| compound | case | functional | remark | log10 of the rate of crossing the barrier in s⁻¹ (from the gas at 1 Torr, per free site, 25 °C) | log10 of the rate of crossing the barrier in s⁻¹ (from the gas at 1 Torr, per free site, 250 °C) | log10 of the rate of crossing the barrier in s⁻¹ (from the gas at 1 Torr, per free site, 600 °C) |
|---|---|---|---|---|---|---|
| (101)-oriented SiO2 in the alpha-cristobalite phase with 4.9 surface Cl atoms per nm² | etch step (*O)3SiCl + HF(g) → (*O)2SiClF + *OH (HF breaking the Si-O back bond), 1.63 nm² cell | transition-state theory on RPBE//r²SCAN+rVV10 | r2SCAN+rVV10 missed its lab check on barriers | -21.4 | -11.2 | -5.7 |